Simulation summary

* Au6Ag5Ge (Immm), neutral Ag on the Au site (Ag_{Au}) (next to 6 Ag, 4 Au and 2 Ge), 36-atom cell: r²SCAN+SOC D(E) averaged from about 0.4 eV below to about 0.4 eV above E_F 0.298 states/eV per atom
* VSn2Se6 (C2/m), isolated sheet, 1 layer: LDA D(E) averaged from about 0.2 eV below to about 0.2 eV above E_F 0.608 states/eV per atom, spin polarization ratio near the Fermi energy 62.74 %, maximum local spin moment 1.002 μ_B
* Na3Sn2F6Cl (R-3c), substitutional Pb on the Sn site (Pb_{Sn}), 1 in 4: r2SCAN substitution energy E_sub -0.04 eV
* HfTi2O6 (Cm), neutral vacant Ti site (Va_{Ti}) (site 2 of 2), 36-atom cell: r2SCAN net spin magnetisation per cell 2 μ_B, maximum local spin moment 0.726 μ_B